Task: estimate the PBE+U result for CsBaVF7 (space group Cmcm).
Answer: volume per atom 20 A^3/atom